According to LAK on r2SCAN geometries, a Zn atom (bonded to 4 O at 1.87 to 2.31 Å) in amorphous InGaZnO4 with a low mass density of 5.53 g cm⁻³ (defect-free, melt-quenched sample 2) (remark: such values missed their lab check; a learned potential made the glass) has a C_Q(⁶⁷Zn) of 42.8 MHz.